Simulation summary

According to r2SCAN, Sr5(AsO4)3Cl (space group P6_3/m) has a vibrational free energy (50 K) of 61 meV/atom, a vibrational free energy (100 K) of 59 meV/atom, a vibrational free energy (200 K) of 45 meV/atom, a vibrational free energy (298 K) of 24 meV/atom, a vibrational free energy (600 K) of -79 meV/atom and a vibrational free energy (1000 K) of -271 meV/atom.
According to r2SCAN, Cu2ZnSiTeSe3 (space group Cm) has a vibrational free energy (50 K) of 30 meV/atom, a vibrational free energy (100 K) of 25 meV/atom, a vibrational free energy (200 K) of 4 meV/atom, a vibrational free energy (298 K) of -29 meV/atom, a vibrational free energy (600 K) of -170 meV/atom and a vibrational free energy (1000 K) of -417 meV/atom.
At the r2SCAN level, ScGa (space group Cmcm) shows a vibrational free energy (50 K) of 31 meV/atom, a vibrational free energy (100 K) of 28 meV/atom, a vibrational free energy (200 K) of 10 meV/atom, a vibrational free energy (298 K) of -19 meV/atom, a vibrational free energy (600 K) of -149 meV/atom and a vibrational free energy (1000 K) of -382 meV/atom.
At the r2SCAN level, Cu2CdO4 (space group I4_1/a) shows a vibrational free energy (50 K) of 67 meV/atom, a vibrational free energy (100 K) of 65 meV/atom, a vibrational free energy (200 K) of 56 meV/atom, a vibrational free energy (298 K) of 40 meV/atom, a vibrational free energy (600 K) of -47 meV/atom and a vibrational free energy (1000 K) of -217 meV/atom.
According to r2SCAN+rVV10, defect chalcopyrite CdGa2Te4 has a vibrational free energy (50 K) of 21 meV/atom, a vibrational free energy (100 K) of 14 meV/atom, a vibrational free energy (200 K) of -14 meV/atom, a vibrational free energy (298 K) of -53 meV/atom, a vibrational free energy (600 K) of -218 meV/atom and a vibrational free energy (1000 K) of -495 meV/atom.
At the r2SCAN+rVV10 level, antiperovskite Sr3SnO (space group Pm-3m) shows a vibrational free energy (50 K) of 26 meV/atom, a vibrational free energy (100 K) of 21 meV/atom, a vibrational free energy (200 K) of -3 meV/atom, a vibrational free energy (298 K) of -38 meV/atom, a vibrational free energy (600 K) of -188 meV/atom and a vibrational free energy (1000 K) of -446 meV/atom.
At the r2SCAN level, TiGeSi (space group Cmcm) shows a vibrational free energy (50 K) of 44 meV/atom, a vibrational free energy (100 K) of 43 meV/atom, a vibrational free energy (200 K) of 31 meV/atom, a vibrational free energy (298 K) of 10 meV/atom, a vibrational free energy (600 K) of -95 meV/atom and a vibrational free energy (1000 K) of -292 meV/atom.
At the r2SCAN level, ZnSnF4 (space group P1) shows a vibrational free energy (50 K) of 41 meV/atom, a vibrational free energy (100 K) of 37 meV/atom, a vibrational free energy (200 K) of 21 meV/atom, a vibrational free energy (298 K) of -5 meV/atom, a vibrational free energy (600 K) of -126 meV/atom and a vibrational free energy (1000 K) of -345 meV/atom.